Simulation summary

## CH3 on CH3-precovered Ru(0001) (precoverage 5.9 nm⁻²), A = 1.02 nm²
rev-vdW-DF2 results
minimum bond length from adsorbed-species carbon to surface ruthenium: 2.16 angstrom
d(C–H) in the adsorbate: 1.10 angstrom